Simulation summary

[r2SCAN+rVV10] LiMgGaO3 [Imm2] (remark: doubtful): directionally averaged hole effective mass (harmonic mean) = 1.543 mₑ